* cubic perovskite SrZrO3: PET-OMAD-S (machine-learned potential) (remark: without LO-TO splitting) highest optical phonon frequency at Γ 556 1/cm
* YB6 (Pm-3m): PBEsol (remark: without LO-TO splitting) highest optical phonon frequency at Γ 1367 1/cm